Simulation summary

When the (110) surface of Mn2Ag2AsS6 [C2/m] (10.1 Å film) is calculated with DFT (LDA) (remark: not the ground state), the magnetic moment is 0.52 μB/atom.